Computed values

When Na8P2S in C2/m is calculated with r2SCAN, the mean Bader basin volume (Na) is 11.0 Å³, the mean Bader basin volume (P) is 56.0 Å³ and the mean Bader basin volume (S) is 48.9 Å³.
When HfPd14Al in P4/mmm is calculated with r2SCAN, the mean Bader basin volume (Hf) is 11.9 Å³, the mean Bader basin volume (Pd) is 15.9 Å³ and the mean Bader basin volume (Al) is 7.2 Å³.
We ran r2SCAN+rVV10 on Bi3As in R3m and found that its mean Bader basin volume (Bi) is 32.7 Å³ and its mean Bader basin volume (As) is 28.4 Å³.
We ran r2SCAN on MnP-type PdGe in Pnma and found that its mean Bader basin volume (Pd) is 17.0 Å³ and its mean Bader basin volume (Ge) is 15.2 Å³.
When SrCaPd2 in P4/mmm is calculated with r2SCAN, the mean Bader basin volume (Sr) is 19.2 Å³, the mean Bader basin volume (Ca) is 13.4 Å³ and the mean Bader basin volume (Pd) is 30.6 Å³.
When CsLaMgBr6 in P-31c is calculated with r2SCAN+rVV10, the mean Bader basin volume (Cs) is 40.1 Å³, the mean Bader basin volume (La) is 21.8 Å³, the mean Bader basin volume (Mg) is 6.0 Å³ and the mean Bader basin volume (Br) is 42.7 Å³.
We ran r2SCAN on K4CaU3O12 in Im-3m and found that its mean Bader basin volume (K) is 18.7 Å³, its mean Bader basin volume (Ca) is 12.0 Å³, its mean Bader basin volume (U) is 14.1 Å³ and its mean Bader basin volume (O) is 15.7 Å³.
When CuV2Te4 in Pm is calculated with r2SCAN, the mean Bader basin volume (Cu) is 16.3 Å³, the mean Bader basin volume (V) is 11.9 Å³ and the mean Bader basin volume (Te) is 33.8 Å³.